First-principles data

Within r2SCAN, MgCuSi$_{2}$As$_{4}$ in I-4 is found to have a volume per atom of 21.9 Å³/atom.

gamma′-V2O5 in Pnma was studied in r²SCAN shifted to the HSE06 gap, where its refractive index n (λ → ∞) equals 2.24, its optical permittivity ε$_{opt}$ equals 5.01, its refractive index at a wavelength of 589 nm equals 2.37, its double refraction at long wavelengths equals 0.118, its 589 nm birefringence equals 0.186 and its constringence equals 11. Experiment gives V2O5 (Pmmn) a refractive index of 2.42 and an electronic permittivity of 4.